DFT results

compound  space group  functional  compression modulus [GPa]
Ga2Pt2Ca  I4/mmm, No. 139  DFT-r2SCAN  111